DFT results

Formula & Space group & Method & Remark & Formation energy [eV per atom] \\
\hline
barium tungsten oxide BaW$_{2}$O$_{6}$ & P$\bar{3}$1m, no. 162 & DFT-HSE06 & doubtful: it includes the strain energy of another functional's geometry & -2.2 \\